Simulation summary

- trigonal Hf1 S3 Se3 Sn2 (P3m1, trigonal): HSE06+D3(BJ) effective mass of electrons 0.43 m0
- rhombohedral I1 Nb1 O6 Tl2 (R3m, rhombohedral): PBEsol (remark: doubtful) effective mass of electrons 1.58 m0
- rhombohedral ordered Mg0.8Cd0.2Te (R3m, rhombohedral): TM effective mass of electrons 0.17 m0
- SrMg3SnN4 (Cm): r2SCAN+rVV10 effective mass of electrons 0.21 m0
- monoclinic Br4 Cs1 In2 Na1 (P2/m, monoclinic): EV93 effective mass of electrons 0.55 m0
- cubic perovskite yttrium monoaluminate: r²SCAN effective mass of electrons 0.47 m0
- tetragonal Ca4 Mg1 O5 (I4/m, tetragonal): PBEsol (remark: doubtful) effective mass of electrons 0.59 m0
- orthorhombic Al1 Ga4 N3 O3 (Pmm2, orthorhombic): HSE06 effective mass of electrons 0.28 m0